First-principles data

Crystal  Symmetry  System  Method  Remark  Result
alpha-aluminium oxide  -  Ge_Al–v_O center, net magnetization 0 μB (q = +1), 1 μB (q = 0)  HISS  -  mass-weighted displacement ΔQ between the charge states (+1/0) 1.61 amu^½ Å; largest displacement of an atom between the charge states (+1/0) 0.16 Å
alpha-quartz silicon(IV) oxide  P3_221, No. 154  Ge_Si–v_O center, net magnetization 0 μB (q = 0), 1 μB (q = -1)  HISS  the same atoms are lower as another defect  mass-weighted displacement ΔQ between the charge states (0/-1) 6.01 amu^½ Å; largest displacement of an atom between the charge states (0/-1) 0.50 Å
elemental silicon  -  B_Si–Pt_Si center, net magnetization 0 μB (q = +1), 1 μB (q = 0)  HISS  -  mass-weighted displacement ΔQ between the charge states (+1/0) 1.36 amu^½ Å; largest displacement of an atom between the charge states (+1/0) 0.08 Å